DFT results

compound  symmetry  case  functional  remark  result
BaF4Mg  Cmc21  -  PET-MAD-S 1.6 (machine-learned potential)  -  formation enthalpy -4.05 eV atom⁻¹
Pd2Ti  I4/mmm  uniaxial [001] strain of -3%, laterally clamped  PET-MAD-S 1.6 (machine-learned potential)  without LO-TO splitting  highest phonon wavenumber at q = 0 (without LO–TO splitting) 229 1/cm
AlMgRhZr  F-43m  -  vdW-DF-cx  -  cell volume per atom 16.5 A^3/atom
NiSiSn2Sr  I4mm  -  r²SCAN  -  lowest zone-center optical phonon frequency (negative if imaginary) 98.32 1/cm